First-principles data

KNb5O8 (space group C2/m, No. 12) by r2SCAN meta-GGA → modulus of rigidity 67 GPa, tensile modulus 171 GPa
Sr2SF2 (space group P-3m1, No. 164) by r2SCAN+rVV10 → modulus of rigidity 36 GPa, tensile modulus 90 GPa
Lu3YS6 (space group Fdd2, No. 43) by r2SCAN meta-GGA → modulus of rigidity 37 GPa, tensile modulus 90 GPa
Ba16LaCu7NbTe7O48 (space group Cmmm, No. 65) by r2SCAN+U → modulus of rigidity 62 GPa, tensile modulus 158 GPa
TiNi8InGa6 (space group P4/mmm, No. 123) by r2SCAN+rVV10 → modulus of rigidity 50 GPa, tensile modulus 138 GPa
Mn5Rh4Au4Sn (space group Cmmm) by r2SCAN meta-GGA → modulus of rigidity 58 GPa, tensile modulus 156 GPa
MnP-type PdSn by r2SCAN meta-GGA → modulus of rigidity 40 GPa
Ir3Pd13Sb16 (space group P2/m, No. 10) by r2SCAN meta-GGA → modulus of rigidity 34 GPa, tensile modulus 94 GPa
CuTiRuO6 (space group Pc, No. 7) by r2SCAN meta-GGA → modulus of rigidity 90 GPa, tensile modulus 233 GPa
La3BiMgO4 (space group I4mm, No. 107) by r2SCAN meta-GGA → modulus of rigidity 47 GPa, tensile modulus 120 GPa
GaAl2C (space group P6_3/mmc, No. 194) by r2SCAN meta-GGA → modulus of rigidity 57 GPa, tensile modulus 147 GPa
NbMo6Se8 (space group P1) by DFT (PBEsol) → modulus of rigidity 37 GPa, tensile modulus 94 GPa
MnFeSi (space group P-62m) by r2SCAN meta-GGA → modulus of rigidity 87 GPa, tensile modulus 223 GPa
Y2Hf3 (space group Cmcm, No. 63) by r2SCAN meta-GGA → modulus of rigidity 35 GPa, tensile modulus 89 GPa
RhPt5Ge2 (space group P2_1/m, No. 11) by r2SCAN meta-GGA → modulus of rigidity 51 GPa, tensile modulus 141 GPa
Hf2Ru (space group P-3m1, No. 164) by DFT (PBEsol) → modulus of rigidity 34 GPa, tensile modulus 95 GPa
Sr2Pb3O8 (space group C2/m) by r2SCAN meta-GGA → modulus of rigidity 35 GPa, tensile modulus 93 GPa
NaLaMgTeO6 (space group P2_1, No. 4) by r2SCAN meta-GGA → modulus of rigidity 70 GPa, tensile modulus 177 GPa
CaTiTeO6 (space group P312, No. 149) by r2SCAN+rVV10 → modulus of rigidity 56 GPa, tensile modulus 144 GPa
BaLaPd6 (space group P4/mmm, No. 123) by r2SCAN meta-GGA → modulus of rigidity 34 GPa, tensile modulus 91 GPa
NaLi5Co8Al10 (space group P4mm, No. 99) by r2SCAN meta-GGA → modulus of rigidity 30 GPa, tensile modulus 69 GPa
Ba2ThO4 (space group Pbam, No. 55) by r2SCAN meta-GGA → modulus of rigidity 39 GPa, tensile modulus 102 GPa
Sm5Ag8In3 (space group Pm-3m) by r2SCAN meta-GGA → modulus of rigidity 14 GPa, tensile modulus 40 GPa
Gd8Lu4Al17Si3O45N3 (space group P1) by r2SCAN meta-GGA → modulus of rigidity 111 GPa, tensile modulus 279 GPa